First-principles data

When a cluster of 6 Ta atoms on the bare RuAl(110) surface (most favorable stacked or standing-up configuration) is calculated with PBEsol, the minimum intra-cluster Ta-Ta bond length is 2.65 Å, the nearest-neighbour distance to surface Ru is 2.41 Å, the Σq_Bader over the cluster atoms is 1.31 e, the net spin magnetisation of the cluster by Hirshfeld partitioning is 0.0 μB and the cluster/support interaction energy with the isolated cluster kept at its adsorbed geometry (positive for attraction) is 21.79 eV.